Relaxed structures from a DFT study of N on Si's site at the perfect 60° dislocation in Si (Fd-3m)

They can include metastable forms and reference structures, such as a clean host or a free molecule. Learned potentials proposed many of the starting structures, and made any amorphous part.

The defect in the dipole's cell (NSi575, net moment 1 μB), relaxed in r2SCAN:
576
Lattice="18.2425 -18.9558 -1.0481 21.6862 18.9558 0.6063 0 0 15.3992" pbc="T T T"
Si 23.83 -0.393 -0.184
Si 25.967 0.459 -0.2
Si 17.629 -2.762 -0.062
Si 19.814 -16.201 0.001
Si 15.405 -15.429 0.02
Si 22.103 -15.405 0.019
Si 20.049 -6.722 0.048
Si 22.261 -5.921 0.046
Si 15.479 -3.599 0.007
Si 22.11 -3.555 -0.037
Si 24.319 -2.729 -0.018
Si 15.625 -13.084 0.131
Si 22.272 -13.035 0.069
Si 17.834 -12.253 0.085
Si 24.547 -12.268 0.109
Si 17.883 -9.893 0.104
Si 24.595 -9.871 0.106
Si 20.096 -9.086 0.079
Si 13.499 -6.834 0.148
Si 26.847 -6.636 0.116
Si 15.641 -5.951 0.088
Si 29.104 -3.277 0.123
Si 11.3 -3.185 0.144
Si 13.536 -9.151 0.179
Si 26.851 -9.066 0.163
Si 29.099 -5.74 0.175
Si 31.534 -2.571 0.305
Si 10.895 -0.936 0.331
Si 11.336 -9.878 0.352
Si 32.215 -0.233 0.374
Si 9.128 -6.151 0.485
Si 38.792 -0.426 0.5
Si 34.493 0.411 0.487
Si 6.912 -6.786 0.615
Si 9.146 -3.864 0.588
Si 34.837 2.753 0.655
Si 4.994 -2.753 0.757
Si 30.785 3.862 0.921
Si 33.011 6.775 0.891
Si 5.436 -0.416 0.966
Si 7.711 0.306 1.038
Si 1.143 0.411 0.967
Si 30.792 6.146 1.046
Si 29.048 0.96 1.123
Si 8.4 2.617 1.132
Si 28.59 9.866 1.165
Si 10.845 3.289 1.341
Si 10.842 5.744 1.294
Si 13.087 9.063 1.311
Si 26.386 9.154 1.329
Si 28.626 3.199 1.367
Si 17.678 5.912 1.433
Si 24.285 5.942 1.414
Si 13.095 6.636 1.359
Si 19.889 6.709 1.436
Si 26.415 6.842 1.375
Si 19.837 9.073 1.401
Si 15.343 9.865 1.37
Si 22.048 9.878 1.382
Si 22.097 12.237 1.395
Si 15.39 12.262 1.36
Si 17.665 13.023 1.406
Si 24.303 13.069 1.352
Si 17.832 15.392 1.449
Si 24.458 15.419 1.416
Si 15.628 2.725 1.496
Si 22.315 2.752 1.549
Si 17.837 3.546 1.517
Si 24.463 3.591 1.49
Si 20.119 16.187 1.468
Si 13.978 -0.459 1.675
Si 20.545 -0.411 1.726
Si 27.201 -0.273 1.739
Si 16.117 0.387 1.663
Si 22.721 0.41 1.734
Si 16.472 -16.232 1.927
Si 18.725 -15.398 1.922
Si 18.759 -3.567 1.879
Si 25.55 -3.488 1.937
Si 14.378 -2.809 1.927
Si 20.944 -2.759 1.867
Si 18.922 -13.04 1.997
Si 21.163 -12.239 1.993
Si 21.217 -9.87 2.003
Si 16.793 -9.098 2.036
Si 23.456 -9.078 2.02
Si 16.738 -6.745 2.012
Si 23.422 -6.696 1.982
Si 18.923 -5.928 1.966
Si 25.657 -5.875 2.018
Si 12.366 -3.909 2.05
Si 27.792 -2.592 1.987
Si 14.569 -12.262 2.066
Si 14.609 -9.926 2.098
Si 27.974 -9.917 2.107
Si 30.229 -6.608 2.124
Si 12.435 -6.191 2.126
Si 32.515 -5.856 2.22
Si 32.633 -3.458 2.243
Si 31.166 0.73 2.238
Si 10.233 -9.161 2.316
Si 34.985 -2.749 2.328
Si 10.23 -6.862 2.374
Si 35.49 -0.418 2.412
Si 37.76 0.383 2.438
Si 8.128 -2.957 2.549
Si 5.865 -5.966 2.565
Si 5.94 -3.64 2.654
Si 33.942 3.619 2.654
Si 10.848 -0.901 2.777
Si 31.746 2.94 2.761
Si 34.048 5.947 2.779
Si 2.189 -0.399 2.892
Si 4.48 0.397 2.937
Si 8.57 -0.674 2.959
Si 4.951 2.737 2.991
Si 29.708 6.843 3.019
Si 7.298 3.463 3.058
Si 7.419 5.856 3.091
Si 29.693 9.141 3.064
Si 9.708 6.601 3.195
Si 11.962 9.91 3.215
Si 25.301 9.947 3.246
Si 12.154 2.623 3.323
Si 14.288 5.877 3.305
Si 27.542 6.062 3.267
Si 16.523 6.691 3.345
Si 23.184 6.731 3.336
Si 16.484 9.071 3.303
Si 23.133 9.085 3.305
Si 18.722 9.859 3.326
Si 18.775 12.228 3.329
Si 25.341 12.27 3.269
Si 21.016 13.028 3.33
Si 25.554 2.803 3.436
Si 14.403 3.494 3.387
Si 27.634 3.737 3.398
Si 21.003 5.918 3.372
Si 21.192 15.389 3.383
Si 23.435 16.22 3.37
Si 12.693 0.303 3.503
Si 18.998 2.748 3.466
Si 21.18 3.56 3.456
Si 17.226 -0.424 3.631
Si 19.39 0.401 3.624
Si 23.934 -0.386 3.679
Si 26.102 0.495 3.675
Si 19.803 -16.196 3.838
Si 22.113 -3.552 3.812
Si 17.637 -2.768 3.796
Si 24.328 -2.735 3.833
Si 15.462 -15.433 3.884
Si 22.092 -15.397 3.859
Si 22.266 -13.031 3.916
Si 17.836 -12.253 3.932
Si 20.099 -9.085 3.928
Si 20.051 -6.719 3.896
Si 15.641 -5.958 3.943
Si 22.264 -5.92 3.894
Si 15.49 -3.603 3.853
Si 11.223 -3.001 3.86
Si 15.625 -13.079 3.969
Si 24.541 -12.267 3.956
Si 17.887 -9.892 3.954
Si 24.59 -9.874 3.953
Si 26.846 -9.074 4.012
Si 26.839 -6.647 3.965
Si 29.089 -5.758 4.022
Si 29.08 -3.307 3.968
Si 13.541 -9.185 4.058
Si 13.513 -6.875 4.052
Si 11.336 -9.907 4.206
Si 31.504 -2.638 4.165
Si 32.054 -0.304 4.172
Si 9.137 -6.1 4.328
Si 38.802 -0.428 4.349
Si 34.398 0.409 4.307
Si 9.137 -3.801 4.416
Si 6.923 -6.757 4.462
Si 34.923 2.733 4.536
Si 5.021 -2.762 4.633
Si 30.79 3.789 4.749
Si 33.011 6.742 4.746
Si 1.129 0.418 4.808
Si 5.538 -0.433 4.862
Si 30.798 6.084 4.895
Si 7.881 0.282 4.977
Si 8.432 2.622 4.993
Si 28.598 9.892 5.013
Si 10.847 5.748 5.148
Si 26.391 9.175 5.144
Si 10.858 3.296 5.2
Si 13.098 6.638 5.209
Si 26.421 6.865 5.154
Si 13.088 9.064 5.159
Si 15.343 9.865 5.214
Si 22.049 9.878 5.238
Si 15.391 12.26 5.201
Si 24.307 13.069 5.219
Si 15.621 2.725 5.348
Si 28.714 2.995 5.339
Si 17.674 5.908 5.288
Si 24.295 5.945 5.255
Si 19.886 6.706 5.293
Si 19.836 9.072 5.256
Si 22.098 12.239 5.25
Si 17.665 13.019 5.252
Si 17.833 15.385 5.293
Si 24.473 15.421 5.283
Si 20.116 16.186 5.313
Si 22.306 2.755 5.397
Si 17.839 3.541 5.375
Si 24.451 3.591 5.351
Si 13.847 -0.505 5.499
Si 16.014 0.375 5.5
Si 20.557 -0.413 5.557
Si 22.721 0.412 5.55
Si 18.764 -3.572 5.733
Si 20.946 -2.761 5.718
Si 27.246 -0.315 5.672
Si 16.511 -16.237 5.789
Si 18.75 -15.404 5.782
Si 18.917 -13.043 5.85
Si 21.16 -12.243 5.846
Si 23.415 -6.704 5.834
Si 18.93 -5.931 5.818
Si 12.294 -3.743 5.813
Si 25.542 -3.506 5.791
Si 14.38 -2.814 5.766
Si 27.788 -2.635 5.848
Si 14.59 -12.279 5.922
Si 21.213 -9.874 5.856
Si 16.799 -9.098 5.888
Si 23.453 -9.085 5.871
Si 16.746 -6.743 5.864
Si 12.388 -6.069 5.943
Si 25.65 -5.889 5.871
Si 14.627 -9.953 5.958
Si 27.973 -9.916 5.957
Si 30.228 -6.613 5.974
Si 32.52 -5.879 6.07
Si 32.643 -3.494 6.091
Si 10.239 -9.152 6.157
Si 10.222 -6.849 6.213
Si 34.986 -2.761 6.172
Si 35.463 -0.424 6.224
Si 31.365 0.644 6.191
Si 37.75 0.382 6.271
Si 5.892 -5.985 6.437
Si 8.187 -2.958 6.426
Si 29.09 0.888 6.397
Si 5.988 -3.649 6.527
Si 34.001 3.62 6.511
Si 31.821 2.922 6.58
Si 34.071 5.945 6.635
Si 2.165 -0.391 6.723
Si 4.436 0.414 6.745
Si 4.941 2.747 6.829
Si 8.77 -0.733 6.919
Si 7.293 3.478 6.897
Si 7.415 5.865 6.935
Si 29.709 6.842 6.854
Si 29.701 9.14 6.903
Si 9.706 6.605 7.043
Si 27.501 6.177 7.077
Si 11.961 9.908 7.065
Si 25.326 9.917 7.1
Si 25.362 12.251 7.123
Si 12.153 2.59 7.181
Si 14.395 3.482 7.239
Si 27.582 3.896 7.157
Si 14.282 5.869 7.158
Si 21.018 5.915 7.223
Si 16.515 6.69 7.196
Si 23.201 6.728 7.186
Si 16.477 9.072 7.153
Si 23.145 9.083 7.157
Si 18.716 9.86 7.176
Si 18.767 12.229 7.179
Si 21.007 13.029 7.18
Si 21.179 15.39 7.23
Si 23.416 16.228 7.213
Si 19.016 2.749 7.325
Si 25.572 2.797 7.274
Si 21.207 3.556 7.324
Si 17.226 -0.42 7.447
Si 12.753 0.274 7.427
Si 23.826 -0.4 7.518
Si 19.404 0.399 7.456
Si 25.965 0.445 7.505
Si 17.629 -2.763 7.64
Si 19.814 -16.2 7.702
Si 15.489 -15.438 7.741
Si 22.102 -15.404 7.718
Si 22.259 -5.925 7.747
Si 15.479 -3.601 7.709
Si 22.108 -3.559 7.664
Si 24.317 -2.737 7.682
Si 15.625 -13.087 7.835
Si 22.27 -13.035 7.768
Si 17.833 -12.253 7.788
Si 24.545 -12.271 7.809
Si 17.883 -9.894 7.808
Si 24.592 -9.876 7.806
Si 20.096 -9.088 7.781
Si 13.499 -6.841 7.849
Si 20.047 -6.724 7.75
Si 26.842 -6.648 7.816
Si 15.64 -5.955 7.789
Si 29.094 -3.308 7.825
Si 11.299 -3.189 7.846
Si 13.537 -9.159 7.879
Si 26.848 -9.075 7.863
Si 29.094 -5.759 7.877
Si 31.539 -2.664 8.013
Si 10.894 -0.94 8.033
Si 11.339 -9.894 8.051
Si 32.236 -0.373 8.086
Si 9.129 -6.156 8.191
Si 38.791 -0.424 8.2
Si 34.502 0.383 8.191
Si 6.927 -6.833 8.334
Si 9.144 -3.868 8.292
Si 34.962 2.715 8.389
Si 4.992 -2.751 8.459
Si 30.815 3.829 8.524
Si 33.02 6.757 8.589
Si 5.434 -0.414 8.667
Si 7.71 0.307 8.738
Si 1.142 0.413 8.667
Si 30.812 6.102 8.735
Si 29.052 0.917 8.837
Si 8.396 2.618 8.831
Si 28.621 9.802 8.899
Si 28.677 3.169 9.047
Si 10.841 3.289 9.04
Si 10.84 5.744 8.994
Si 26.433 6.83 9.046
Si 13.086 9.063 9.011
Si 26.398 9.141 9.021
Si 17.677 5.913 9.134
Si 24.302 5.934 9.112
Si 13.093 6.635 9.058
Si 19.888 6.709 9.137
Si 19.835 9.073 9.101
Si 15.342 9.864 9.07
Si 22.046 9.879 9.082
Si 22.094 12.239 9.095
Si 15.389 12.259 9.061
Si 17.663 13.022 9.106
Si 24.3 13.07 9.054
Si 17.83 15.391 9.15
Si 24.456 15.421 9.117
Si 15.626 2.722 9.197
Si 17.834 3.546 9.218
Si 24.524 3.586 9.224
Si 20.116 16.189 9.168
Si 22.358 2.755 9.269
Si 13.976 -0.464 9.375
Si 20.546 -0.411 9.428
Si 27.192 -0.29 9.449
Si 16.115 0.383 9.363
Si 22.725 0.407 9.438
Si 18.747 -15.399 9.64
Si 18.759 -3.57 9.581
Si 25.549 -3.493 9.638
Si 14.374 -2.817 9.628
Si 20.944 -2.759 9.568
Si 16.508 -16.237 9.659
Si 18.925 -13.039 9.699
Si 21.165 -12.238 9.694
Si 21.218 -9.87 9.704
Si 16.785 -9.105 9.74
Si 23.457 -9.079 9.721
Si 16.734 -6.752 9.714
Si 23.421 -6.698 9.683
Si 18.92 -5.931 9.668
Si 25.656 -5.879 9.718
Si 27.791 -2.604 9.689
Si 14.557 -12.274 9.772
Si 14.599 -9.939 9.802
Si 27.973 -9.919 9.808
Si 30.229 -6.614 9.829
Si 12.43 -6.205 9.827
Si 12.363 -3.92 9.751
Si 32.519 -5.876 9.935
Si 31.183 0.656 9.899
Si 10.232 -9.186 10.016
Si 32.638 -3.488 9.965
Si 34.986 -2.759 10.035
Si 10.226 -6.883 10.076
Si 35.497 -0.428 10.121
Si 37.766 0.381 10.143
Si 8.126 -2.957 10.249
Si 5.868 -5.974 10.259
Si 31.844 2.836 10.266
Si 33.993 3.603 10.336
Si 5.94 -3.645 10.35
Si 10.848 -0.904 10.478
Si 34.034 5.924 10.489
Si 2.187 -0.397 10.593
Si 4.477 0.403 10.635
Si 8.569 -0.674 10.659
Si 4.949 2.741 10.692
Si 7.296 3.464 10.759
Si 7.418 5.856 10.791
Si 29.765 6.676 10.784
Si 29.731 9.018 10.8
Si 27.543 6.068 10.947
Si 9.707 6.6 10.896
Si 11.961 9.906 10.917
Si 25.307 9.937 10.938
Si 12.15 2.622 11.021
Si 14.286 5.877 11.005
Si 16.52 6.692 11.045
Si 23.192 6.728 11.03
Si 16.481 9.073 11.005
Si 23.135 9.083 11.001
Si 18.72 9.86 11.025
Si 18.772 12.229 11.029
Si 25.344 12.262 10.964
Si 21.013 13.03 11.029
Si 14.398 3.493 11.084
Si 27.78 3.767 11.111
Si 21.008 5.916 11.069
Si 21.189 15.39 11.083
Si 23.433 16.221 11.07
Si 12.691 0.302 11.203
Si 18.999 2.745 11.164
Si 25.673 2.819 11.175
Si 21.184 3.557 11.154
Si 17.22 -0.433 11.33
Si 19.385 0.395 11.323
Si 23.938 -0.378 11.382
Si 26.108 0.499 11.381
Si 22.118 -3.547 11.513
Si 17.628 -2.78 11.495
Si 24.334 -2.726 11.533
Si 19.813 -16.196 11.554
Si 15.45 -15.433 11.595
Si 22.098 -15.395 11.568
Si 22.269 -13.029 11.618
Si 17.837 -12.252 11.632
Si 20.101 -9.084 11.628
Si 20.053 -6.718 11.596
Si 15.619 -5.985 11.643
Si 22.267 -5.916 11.595
Si 15.48 -3.623 11.553
Si 11.222 -3.006 11.558
Si 15.627 -13.079 11.671
Si 24.544 -12.265 11.657
Si 17.887 -9.891 11.654
Si 24.593 -9.871 11.654
Si 26.849 -9.07 11.713
Si 26.842 -6.642 11.666
Si 29.091 -5.751 11.725
Si 29.087 -3.296 11.672
Si 13.491 -9.245 11.76
Si 13.487 -6.92 11.753
Si 11.272 -10.004 11.905
Si 31.507 -2.624 11.872
Si 32.055 -0.282 11.879
Si 9.136 -6.104 12.024
Si 34.397 0.413 12.008
Si 6.926 -6.773 12.149
Si 9.136 -3.805 12.113
Si 38.803 -0.43 12.055
Si 5.018 -2.754 12.323
Si 34.902 2.74 12.253
Si 1.131 0.418 12.511
Si 32.912 6.61 12.463
Si 5.536 -0.427 12.557
Si 7.88 0.285 12.676
Si 8.432 2.623 12.692
Si 30.722 5.761 12.732
Si 28.605 9.871 12.698
Si 10.847 5.748 12.849
Si 26.393 9.169 12.838
Si 10.857 3.297 12.899
Si 13.098 6.637 12.909
Si 26.426 6.861 12.853
Si 13.088 9.064 12.862
Si 15.344 9.863 12.922
Si 22.048 9.878 12.932
Si 22.098 12.239 12.946
Si 15.392 12.257 12.915
Si 24.308 13.065 12.913
Si 15.616 2.723 13.043
Si 24.469 3.595 13.039
Si 17.674 5.908 12.985
Si 24.299 5.947 12.952
Si 19.887 6.706 12.988
Si 19.836 9.072 12.953
Si 17.666 13.017 12.956
Si 17.835 15.383 13
Si 24.473 15.419 12.98
Si 20.117 16.185 13.016
Si 22.319 2.756 13.086
Si 28.931 3.23 13.104
Si 17.832 3.539 13.067
N 30.531 4.022 13.076
Si 13.845 -0.507 13.197
Si 16.011 0.373 13.198
Si 22.72 0.413 13.249
Si 20.556 -0.412 13.257
Si 18.764 -3.571 13.432
Si 20.946 -2.759 13.416
Si 27.28 -0.243 13.367
Si 16.491 -16.233 13.5
Si 18.739 -15.401 13.489
Si 18.921 -13.041 13.549
Si 21.164 -12.239 13.546
Si 23.426 -6.69 13.534
Si 18.929 -5.929 13.516
Si 12.292 -3.748 13.51
Si 25.56 -3.472 13.492
Si 14.378 -2.818 13.464
Si 27.812 -2.58 13.549
Si 14.602 -12.264 13.621
Si 21.219 -9.868 13.555
Si 16.797 -9.093 13.584
Si 23.459 -9.075 13.571
Si 16.745 -6.741 13.562
Si 12.384 -6.075 13.639
Si 25.663 -5.865 13.57
Si 14.625 -9.945 13.656
Si 27.975 -9.913 13.657
Si 30.23 -6.605 13.677
Si 32.517 -5.86 13.779
Si 32.64 -3.465 13.803
Si 31.373 0.795 13.84
Si 10.23 -9.161 13.852
Si 10.22 -6.856 13.907
Si 34.988 -2.752 13.875
Si 35.46 -0.416 13.928
Si 37.748 0.384 13.973
Si 5.885 -5.969 14.112
Si 8.188 -2.956 14.122
Si 29.113 1.025 14.066
Si 5.985 -3.637 14.213
Si 31.604 3.154 14.193
Si 33.872 3.681 14.153
Si 34.084 5.98 14.341
Si 2.167 -0.394 14.423
Si 4.438 0.414 14.445
Si 4.948 2.746 14.533
Si 8.771 -0.731 14.616
Si 7.298 3.479 14.599
Si 7.418 5.867 14.636
Si 29.687 6.854 14.558
Si 29.692 9.149 14.6
Si 9.708 6.607 14.744
Si 27.476 6.207 14.806
Si 11.963 9.912 14.766
Si 25.325 9.914 14.796
Si 25.362 12.25 14.818
Si 12.154 2.591 14.88
Si 14.396 3.482 14.938
Si 27.559 3.929 14.861
Si 14.283 5.869 14.857
Si 21.016 5.916 14.918
Si 16.517 6.687 14.896
Si 23.199 6.733 14.88
Si 16.48 9.068 14.855
Si 23.142 9.086 14.851
Si 18.718 9.858 14.875
Si 18.77 12.226 14.88
Si 21.01 13.026 14.879
Si 21.182 15.386 14.931
Si 23.419 16.225 14.912
Si 19.005 2.748 15.012
Si 25.564 2.805 14.968
Si 21.192 3.556 15.003
Si 17.224 -0.419 15.146
Si 12.754 0.275 15.126
Si 19.401 0.4 15.153
